DFT results

Calculations on the Fe-Cu-Ga compound FeCu2Ga3 in #123 with PBEsol yield a density of states within about 0.4 eV of the Fermi level of 0.389 states/eV per atom.

Calculations on neutral C at an interstitial site (C_i) in hafnium arsenide HfAs in #160 (28 atoms/cell) with v2-sregTM yield a density of states within about 0.4 eV of the Fermi level of 0.297 states/eV per atom.

Calculations on a neutral Se vacancy (V_Se) (next to 3 Cd and 3 Mg) in magnesium cadmium tin selenide MgCd2Sn2Se5 in #8 (30 atoms/cell) with r2SCAN yield a density of states within about 0.4 eV of the Fermi level of 0.039 states/eV per atom.

Calculations on Ta2V2Si4AsP3 in #107 with r2SCAN yield a density of states within about 0.4 eV of the Fermi level of 0.231 states/eV per atom and an energy of mixing from TaVSi2As2 and TaVSi2P2 in the P4mm structure of 17.50 meV/atom.

Calculations on the lead tin ruthenium oxide PbSnRu2O6 in #146 with vdW-DF-cx yield a density of states within about 0.4 eV of the Fermi level of 0.726 states/eV per atom and a largest spin moment on one atom of 0.010 μB.

Calculations on Ga substituting for Zn (6-fold site) in TaZn2 in P63/mmc (4.17% Ga) with PBEsol (remark: doubtful: the average over energy may be far from the value at the Fermi level itself, and can even change the other way) yield a density of states within about 0.4 eV of the Fermi level of 0.512 states/eV per atom.

Calculations on a neutral Y vacancy (V_Y) in yttrium copper phosphide YCu3P2 in #2 (24 atoms/cell) with HSE06 yield a density of states within about 0.4 eV of the Fermi level of 0.166 states/eV per atom.

With HSE06, we obtain for a neutral Au vacancy (V_Au) in Ca-Mg-Au compound Ca3Mg2Au3 in #193 (32 atoms/cell) a density of states within about 0.4 eV of the Fermi level of 0.469 states/eV per atom.

Calculations on Ca2Rh3Al in R-3m with r²SCAN+SOC yield a density of states within about 0.4 eV of the Fermi level of 0.595 states/eV per atom.

With HSE06, we obtain for an Al atom occupying a Sn lattice site (Al_Sn) in Sc-Au-Sn compound Sc4Au3Sn in #166 (substitution level 1/4) a density of states within about 0.4 eV of the Fermi level of 0.488 states/eV per atom.

Calculations on Zr5Al2Sn in Fmmm with r²SCAN-L yield a density of states within about 0.4 eV of the Fermi level of 1.183 states/eV per atom.

With HSE12s, we obtain for the La-Ag-Al compound LaAg2Al2 in #129 a density of states within about 0.4 eV of the Fermi level of 0.527 states/eV per atom.

With HSE06, we obtain for a neutral Ag vacancy (V_Ag) (8-fold site) in iron silver fluoride FeAg3F7 in #65 (33 atoms/cell) (remark: not the ground state) a density of states within about 0.4 eV of the Fermi level of 0.147 states/eV per atom, a spin polarisation near the Fermi level of 99.93 %, a net spin moment of the cell of 11 μB and a largest spin moment on one atom of 4.254 μB.

With r²SCAN+SOC, we obtain for the calcium nickel aluminum silicide Ca2Ni4AlSi3 in #21 a density of states within about 0.4 eV of the Fermi level of 0.602 states/eV per atom.

With PBEsol, we obtain for Cu substituting for Pt in LaPt4Ag in F-43m (1 in 16) a density of states within about 0.4 eV of the Fermi level of 0.578 states/eV per atom.

Calculations on the Sr-Ca-Mg-In compound Sr2Ca2MgIn3 in #160 with HSE06 yield a density of states within about 0.4 eV of the Fermi level of 0.444 states/eV per atom, a shear modulus (Hill average) of 19.51 GPa, a Young's modulus (Hill average) of 48.03 GPa, a Poisson's ratio (Hill average) of 0.231, a longitudinal speed of sound in a polycrystal of 3.693 km/s and a transverse speed of sound in a polycrystal of 2.184 km/s.